Simulation summary

GGA-PBEsol run on BeCd2S2Se (I-4m2) finished: ΔEf = -0.65 eV per atom
HLE17 run on PtN₂O₂ (R3̄m, #166), at 1 GPa finished: calculated band gap = 1.88 eV
HSE12s run on BaMgAg₂V₂O₈ (P3̄, #147), +0.75% uniaxial strain along [1-100] finished: min. optical phonon freq. at Γ (imag. as negative) = 43.20 cm-1
HSE run on ordered Rb₀.₅K₀.₅CdAs (P3̄m1, #164) finished: calculated minimum direct energy gap = 0.491 eV
vdW-DF-cx+U run on EuMn₂P₂ (P3̄m1, #164) finished: total magnetic moment per atom = 2.11 μB/atom
GGA-PBEsol run on ordered Mg₀.₅Zn₀.₅S₀.₂₅Te₀.₇₅ (Cm, #8) finished: transverse wave speed cT in a polycrystalline solid = 2.001 km s⁻¹, Debye characteristic temperature from elastic data = 220.5 K
HSE run on ordered Cd₀.₅Hg₀.₂₅Zn₀.₂₅Te₀.₂₅Se₀.₅S₀.₂₅ (Pm, #6) finished: ρ_calc = 5.995 g/cm3, mean nearest-neighbour (NN) spacing = 2.560 Å, lattice parameter a = 6.070 Å, b = 4.265 Å, c = 8.649 Å, conventional unit-cell parameter β = 90.19 °
GGA-PBEsol run on CsNbTeO6 (P312) finished: min. optical phonon freq. at Γ (imag. as negative) = 37.02 cm-1, mean electronic dielectric constant ε∞ = 3.583, orientationally averaged refractive index in the long-wavelength limit = 1.893, refractive index difference ne − no = -0.386